First-principles data

r2SCAN meta-GGA run on Sc8Ir2Cu3AuIn2 (Pm) finished: mean Cu–neighbor distance (14 nearest neighbors) = 3.082 Å, mean Au–neighbor distance (14 nearest neighbors) = 3.115 Å